Simulation summary

At the PBEsol level, the (1 0 0) surface plane of In₃P₂As (#5) (18.9 Å thick layer) shows a surface energy σ of 0.67 J m⁻².
At the PBEsol level, the (0 1 0) surface plane of Ti₂HfMg₃N₆ (#12) (9.2 Å thick layer) shows a surface energy σ of 2.43 J m⁻².
According to PET-OMat-S+D3(BJ) (machine-learned potential), the (110) surface of NbIrCuAl (F-43m) (6.5 Å film) has a surface energy σ of 2.48 J m⁻².
According to r2SCAN, the (010) surface of La5Sn2Ge (Pbam) (19.0 Å film) has a surface energy σ of 0.93 J m⁻².
According to PBEsol, the (1 1 0) surface plane of Al₂CoFe (#225) (4.0 Å thick layer) has a surface energy σ of 2.34 J m⁻².
According to r2SCAN+D3(BJ), the (1 0 0) surface plane of ZnCuMg₄ (#97) (16.4 Å thick layer) has a surface energy σ of 1.27 J m⁻².
According to HSE06, the (110) surface of Ti2Ni (Cmcm) (8.5 Å film) (remark: doubtful: it includes the strain energy of another functional's geometry) has a surface energy σ of 2.29 J m⁻².
According to r2SCAN, the (100) surface of BaAl2S4 (P4/nbm) (11.5 Å film) has a surface energy σ of 0.28 J m⁻².
At the rev-vdW-DF2 level, the (1 0 0) surface plane of NiPtRhW (#119) (9.5 Å thick layer) (remark: doubtful: it includes the strain energy of another functional's geometry) shows a surface energy σ of 3.06 J m⁻².
According to PET-OMat-S (machine-learned potential), the (001) surface of Mn2VS4 (C2/m) (5.2 Å film) has a surface energy σ of 0.87 J m⁻².
According to r2SCAN, the (0 1 0) surface plane of In₂CuSe₃Cl (#8) (4.1 Å thick layer) has a surface energy σ of 0.35 J m⁻².
According to LDA (VWN), the (110) surface of Au2AgAl (P4/mmm) (6.6 Å film) (remark: doubtful: it includes the strain energy of another functional's geometry) has a surface energy σ of 1.18 J m⁻².
At the PET-OMat-S (machine-learned potential) level, the (100) surface of CeRh2B2C (I4/mmm) (5.7 Å film) shows a surface energy σ of 1.81 J m⁻².
At the AM05 level, the (1 0 0) surface plane of La₃B₄ (#71) (7.9 Å thick layer) (remark: doubtful: it includes the strain energy of another functional's geometry) shows a surface energy σ of 1.71 J m⁻².
According to r2SCAN, the (0 0 1) surface plane of MoNaF₆ (#225) (8.3 Å thick layer) has a surface energy σ of 0.01 J m⁻².
According to PBEsol, the (0001) surface plane of Mo₃RbSe₃ (#176) (8.9 Å thick layer) has a surface energy σ of 0.96 J m⁻².
According to PBEsol, the (11-20) surface of Ga3AlP2Sb2 (R3m) (4.1 Å film) has a surface energy σ of 0.48 J m⁻².
According to HSE06, the (11-20) surface plane of GaRhSr₂ (#160) (8.6 Å thick layer) (remark: doubtful: it includes the strain energy of another functional's geometry) has a surface energy σ of 0.63 J m⁻².
According to r2SCAN, the (0 0 1) surface plane of VOF (#92) (12.1 Å thick layer) has a surface energy σ of 1.51 J m⁻².
According to HSE06, the (10-10) surface plane of AlCu₂Ba (#194) (3.7 Å thick layer) (remark: doubtful: it includes the strain energy of another functional's geometry) has a surface energy σ of 1.01 J m⁻².
According to PBEsol, the (1 0 1) surface plane of In₄CuAu (#123) (7.4 Å thick layer) has a surface energy σ of 0.73 J m⁻².
According to EAM (force field), the (1 1 0) surface plane of Ag₂Au₅ (#15) (9.3 Å thick layer) has a surface energy σ of 1.21 J m⁻².
At the GAM level, the (1 0 0) surface plane of BiYBa (#139) (7.3 Å thick layer) (remark: doubtful: it includes the strain energy of another functional's geometry) shows a surface energy σ of 0.61 J m⁻².
According to PBEsol, the (0 0 1) surface plane of BeRbF₃ (#19) (12.5 Å thick layer) has a surface energy σ of 0.14 J m⁻².
According to HISS, the (11-20) surface plane of HgK₂Cs₂Sb₂ (#166) (12.2 Å thick layer) (remark: doubtful: it includes the strain energy of another functional's geometry) has a surface energy σ of 0.20 J m⁻².
At the PBEsol level, the (1 1 0) surface plane of delta-AlLiO₂ (9.6 Å thick layer) shows a surface energy σ of 2.09 J m⁻².
At the r2SCAN level, the (1 0 1) surface plane of CaRbCl₃ (#127) (6.5 Å thick layer) shows a surface energy σ of 0.27 J m⁻².
At the HSEsol level, the (11-20) surface plane of Bi₂SbTe (#166) (11.5 Å thick layer) (remark: doubtful: it includes the strain energy of another functional's geometry) shows a surface energy σ of 0.30 J m⁻².
At the PBEsol level, the (0 0 1) surface plane of CoGe (#62) (9.1 Å thick layer) shows a surface energy σ of 2.06 J m⁻².
According to PBEsol, the (1 1 0) surface plane of Ag₂Nb₃ (#139) (9.5 Å thick layer) has a surface energy σ of 1.90 J m⁻².
According to PET-OMat-S (machine-learned potential), the (1 0 0) surface plane of Ga₃IrLa (#107) (8.6 Å thick layer) has a surface energy σ of 0.95 J m⁻².
According to r2SCAN+SOC, the (1 1 0) surface plane of Ir₅Ta₄Hf (#123) (8.1 Å thick layer) (remark: doubtful: it includes the strain energy of another functional's geometry) has a surface energy σ of 2.83 J m⁻².